Calculated properties

Task: estimate the vdW-DF3-opt1 result for ordered La3CuSi0.5Ge0.5Se7 in P3, trigonal.
Answer: formation enthalpy -1.46 eV per atom

Q: What does r²SCAN give for Cu2ZnGeSeSTe2 in Cm?
A: The formation enthalpy is -0.33 eV per atom.